Crystal; Functional; Remark; ΔE_O [eV]
rhodium on the (0001) face of ruthenium (temperature 60 °C, pressure 100 Pa); RPBE; counted from water less hydrogen; 0.74
Os(0001)-supported Os₃Pd at 300 °C under a pressure of 100 Pa; our DFT code (PBE); counted from water less hydrogen; -0.43
osmium (0001) facet at a temperature of 25 °C, a pressure of 10000 Pa and a strain of +2%; our DFT code (PBE); counted from water less hydrogen; -0.21
platinum on the (0001) face of ruthenium (temperature 250 °C, pressure 10000 Pa); VASP (RPBE); counted from water less hydrogen; 1.92